First-principles data

cubic Y2O3, scandium-on-yttrium substitution, on Y bonded to 6 O at 2.28 Å on average, magnetization 0 μB per cell at charge 0 and 1 μB per cell at charge -1 | DD-r2SCAN (remark: such values missed their lab check) | vertical absorption energy for exciting an electron from the defect at charge -1 to the conduction band: 2.07 eV
monoclinic Ga2O3, lithium-hydrogen pair (Li_Ga–H_i), on Ga bonded to 4 O at 1.84 Å on average, magnetization 2 μB per cell at charge +1 and 1 μB per cell at charge 0 | HSE06 hybrid DFT (remark: the host also self-traps holes; such energies were too low in their lab check) | vertical optical ionization energy, hole to the valence band, initial charge state +1: 2.32 eV
rutile TiO2 (P42/mnm), zinc-on-titanium substitution, total magnetic moment 0 μB for q = 0 and 1 μB for q = -1, metastable configuration at q = -1 | HISS (remark: one charge is never the lowest (negative U); depends on the cell's size; such values missed their lab check) | vertical absorption energy for exciting an electron from the defect at charge -1 to the conduction band: 1.91 eV
baddeleyite (ZrO2), silver-on-zirconium substitution, total magnetic moment 1 μB for q = +2 and 0 μB for q = +1, metastable configuration at q = +1 | DD-r2SCAN (remark: the same atoms are lower as another defect; the host also self-traps holes; such values missed their lab check) | vertical optical ionization energy, hole to the valence band, initial charge state +2: 1.97 eV
HfZrO4 (Pc), Ta on Hf's site next to interstitial H, net spin 1 μB at charge -1 and 0 μB at charge -2, in a metastable form at charge -1 | DD-r2SCAN (remark: a lower electronic state was found; such values missed their lab check) | vertical absorption energy for exciting an electron from the defect at charge -2 to the conduction band: 2.38 eV
monoclinic HfO2, silicon-vacancy pair (Si_Hf–Vac_O), on O bonded to 3 Hf at 2.08 Å on average, magnetization 1 μB per cell at charge -1 and 0 μB per cell at charge -2 | HSE06 hybrid DFT (remark: such energies were too low in their lab check) | vertical absorption energy for exciting an electron from the defect at charge -2 to the conduction band: 1.32 eV
c-In2O3, bromine-on-oxygen substitution, net spin moment: 1 μB for charge +2, 0 μB for charge +1 | DD-r2SCAN (remark: the host also self-traps holes; such values missed their lab check) | vertical optical ionization energy, hole to the valence band, initial charge state +2: 2.21 eV
alpha-Al2O3 (R-3c), Ge on Al's site next to a vacancy of O, net spin 0 μB at charge -1 and 1 μB at charge -2 | HSE06 hybrid DFT (remark: such energies were too low in their lab check) | vertical absorption energy for exciting an electron from the defect at charge -2 to the conduction band: 3.08 eV | vertical transition energy for radiative hole capture, initial charge state -2: 5.03 eV